Calculated properties

At the PBE level, a 2D slab of In2SeS (+2.4% biaxial strain in its plane) (remark: doubtful) shows an ionisation energy of 6.1 eV.
According to r²SCAN, a 2D slab of SrBrI (remark: doubtful) has an ionisation energy of 7.4 eV.